Calculations on the reaction Mo(cht)(CO)3 → C10H7MoO3* + H* (by C-H scission; Mo(cht)(CO)3 = tricarbonyl(cycloheptatriene)molybdenum) at a full inhibitor layer of 3-hexyne (bound by hexyne → C6H9* + ½ H2; 3.4 per nm²), less one molecule per cell, on clean W(110) (1.48 nm² cell, gas at 10 Pa) with transition-state theory on rev-vdW-DF2//r2SCAN+rVV10 (remark: not checked against measurements; from a constrained structure, not a true saddle; other bonds change too; the top may be a constrained point on the way into the layer; with estimated vibrations) yield a base-10 logarithm of the unimolecular rate constant from the adsorbed state in s⁻¹ at 250 °C of 0.0.
With HISS, we obtain for an interstitial N atom (N_i) in monoclinic hafnium dioxide [P21/c] (net spin 1 μB at charge -2 and 0 μB at charge -3) (remark: one charge is never the lowest (negative U); the same atoms are lower as another defect; this method missed its lab check) a transition level ε(3-/2-) measured from the VBM of 3.74 eV and a transition level ε(3-/2-) measured down from the CBM of 2.84 eV.
With RPBE//rev-vdW-DF2, we obtain for the reaction RuCp2* → Ru(cyclo[CCHCHCHCH])(Cp)* + H* on Ru(0001) precovered with 7.5 NH per nm² (1.59 nm² cell) (remark: the reactant is unbound in this method, so this means little) a reaction barrier measured from the adsorbed reactant of 1.23 eV.
Calculations on the reaction Ga (second layer) + Si (top layer) → Ga (top layer) + Si (second layer) (direct exchange between the top two layers; the two bonded atoms swap places directly, with no adatom or vacancy to help) on clean Si(001)-2×1 with −1.5% in-plane biaxial strain (2.29 nm² cell) with rev-vdW-DF2//r2SCAN+rVV10 (remark: not checked against measurements) yield a reaction energy of -0.51 eV and an energy of reaction to the product, lowest-energy site found of -0.61 eV.
Calculations on an O–Al defect pair (O_i–Al_Zn) in IGZO [P2/m] (Ga and Zn ordered in rows, charge 0, spin 1/2, about C1 symmetry, nucleus: O with 1 Al at 1.82 Å, 1 Ga at 1.82 Å, 1 O at 2.05 Å and 1 Zn at 2.24 Å, part of the defect, 2.05 Å from the atom with the most spin) with r2SCAN on HSE06 geometries (remark: this charge is never the stable one) yield an atomic spin population (Voronoi partitioning) of 0.420 electrons.
Calculations on the reaction Si-H* + Hf(NMe2)4 → Si-Hf(NMe2)3* + HNMe2 (Hf(NMe2)4 = tetrakis(dimethylamido)hafnium) at a full inhibitor layer of butylphosphonic acid (bound by BuPO3H2 + H* → PC4H10O3* + H2; 5.1 per nm²), less one molecule per cell, on dimerized Si(100)-(2×1) surface saturated with one H atom per dimer atom (1.18 nm² cell) with rev-vdW-DF2//r2SCAN+rVV10 (remark: not checked against measurements; a structure isn't fully relaxed; a surface atom is drawn up, over an unknown barrier; from a constrained structure, not a true saddle; its electronic state is in doubt; other bonds change too) yield a transition-state energy referenced to the reactants at infinite separation of 6.21 eV and an activation barrier from the adsorbed state of 6.82 eV.
Calculations on the reaction O-[C3H9Si]* + RuCp2 → O-Ru(C5H5)* + [C3H9Si]C5H5 (RuCp2 = bis(cyclopentadienyl)ruthenium) at a full inhibitor layer of (dimethylamino)trimethylsilane (bound by SiMe3(NMe2) + H* → SiC3H9* + C2H7N; 2.8 per nm²), less one molecule per cell, on a-SiO2 slab with 4.1 surface OH per nm² (1.45 nm² cell, gas at 10 Pa) with transition-state theory on ωB97M-V//r2SCAN+rVV10 (remark: not checked against measurements; a higher saddle may lie on the way; an unconfirmed saddle; one patch of a glass that a learned potential made; the slab has a lower form; with estimated vibrations) yield a log10(net TOF / s⁻¹) at 150 °C, without competing reactions of -41.5, a log10(net TOF / s⁻¹) at 250 °C, without competing reactions of -33.8 and a log10(net TOF / s⁻¹) at 350 °C, without competing reactions of -28.5.
With ωB97M-V//ωB97X-D3(BJ), we obtain for the gas-phase dissociative electron attachment e⁻ + BaH2 → BaH + H⁻ (remark: not checked against measurements) a reaction threshold energy from thermochemistry at 0 K of 1.78 eV.
Calculations on gaseous IrO2I⁺ (doublet, cation of: iododioxoiridium) with ωB97X-D3(BJ) yield an energy of zero-point vibrations of 0.189 eV.
Calculations on migration of the H interstitial in Ti2AlC [P63/mmc] (at the highest saddle for diffusion in three dimensions, H next to 1 C) with DFT-r2SCAN yield a q_Bader(H) of -0.25 e and a Bader atomic volume of hydrogen of 2.7 Å3.
Calculations on polar orthorhombic (Pca21) ZrO2 with Ba on 3.12% of the cation sites and compensating vacancies on 1.56% of the O sites ((001) film at +2% biaxial strain, one quasi-random Zr31BaO63 cell, lowest unconstrained path found for polarization reversal in 32 formula units) with r2SCAN+rVV10 (remark: not checked against measurements; the path passes a structure below both polar states; its saddle is one of uniform reversal) yield a barrier height for polarization switching of 22.6 meV per formula unit.
With rev-vdW-DF2, we obtain for CH3CH(ads) → CH2CH(ads) + H(ads) on the Mo(111) surface a breaking C-H bond distance at the TS of 1.53 Å, an imaginary frequency of the transition state (magnitude, rigid slab) of 876 1/cm, a net QTAIM charge on the adsorbate in the transition state of -0.91 e and a zero-point energy correction to the forward activation energy of -0.11 eV.
Calculations on monoclinic (P21/c) HfO2 with Sc on 6.25% of the cation sites and compensating vacancies on 1.56% of the O sites (clamped to the polar phase's (111) plane at -2% biaxial strain, in its own lowest orientation, one quasi-random Hf30Sc2O63 cell) with r2SCAN+rVV10 (remark: the monoclinic phase is strongly distorted) yield a crystallographic density of 9.830 g/cm3 and an effective polar phonon frequency of 310 1/cm.
Calculations on an O atom (bonded to 3 In; 3.53 Å from the defect) at interstitial H (charge +1; as a hydroxyl; nearest metals Ga at 2.4 Å, In at 2.6 Å, In at 2.9 Å, In at 2.9 Å and In at 3.1 Å) in a-In–Ga–Zn–O with cation ratio In:Ga:Zn = 3:2:1 with LAK on r2SCAN geometries (remark: such values missed their lab check; a learned potential made the glass; includes a lasting rearrangement of the glass) yield a ¹⁷O quadrupole coupling constant (C_Q) of 4.49 MHz.
With DFT-r2SCAN, we obtain for a Mg–Hf defect pair (Mg_Si–Hf_Si) in beta-silicon nitride (charge -2, C1 but nearly Cs symmetry, local vibrational mode: the 3rd highest of 4, mostly of atoms other than the defect's Mg) (remark: may lie within the host's longitudinal optical band) a wave number within the harmonic approximation of 1182 1/cm and a harmonic frequency ω with nitrogen-15 substituted for one nitrogen-14 atom at a distance of 1.93 Å from the defect's magnesium of 1157 1/cm.
With r2SCAN on r2SCAN+rVV10 geometries, we obtain for a Hf atom (in Cl3Hf; bonded to 3 Cl, and to 2 N of the surface) of the adsorbed product of the step N-H* + HfCl4 → N-HfCl3* + HCl on GaN(10-10), with one NH2 on each top Ga and one H on each top N (coverage 1.01 per nm²) (remark: the product may have lower forms) a Hf Bader charge (ground state) of 2.36 e, a Bader atomic charge q(Hf) in the core-hole final state, hole charge counted of 2.37 e and an adsorbate Bader electron gain in the core-hole state (overstates charge transfer) of 0.47.